open-framework Si (Si24) [Cmcm], silver on a lattice site (site 1 of 3), doped with 2.78% silver; SCC-DFTB (tight binding) (remark: doubtful); net spin moment of the cell 0.294 μB; largest spin moment on one atom 0.076 μB